formula  case  method  remark  core-electron binding energy shift ΔCEBE of Ga 2p from the Ga mean in the defect-free film [eV]
InGaZnO4 in the amorphous phase  Ga atom (neighbours O at 1.82, 1.85, 1.85 and 1.88 Å; nearest metal Zn at 2.82 Å), defect-free, quenched sample 6  HSE06 ΔSCF on r²SCAN geometries  not checked against measurements; a learned potential made the glass  0.21